According to DFT (PBE), SnBi2Se2S [Imm2] (-0.5% uniaxial strain along [010]) has a calculated band gap of 0.0 eV.